Simulation summary

Compound; Case; Theory; Remark; Energy change from the bare film (per NH3 taken up, negative if favorable) [eV]
free-standing ZrO₂ slab (parent phase: tetragonal P42/nmc, orientation: (001), cation layers: 6); Miller indices referred to a 3.6 × 3.6 × 5.2 Å cell, 2 NH₃ adsorbed per 26 Å² surface cell on each side; r2SCAN+rVV10; "not checked against measurements; the bare film is only metastable; it may have no barrier to the lower form; only metastable"; -0.960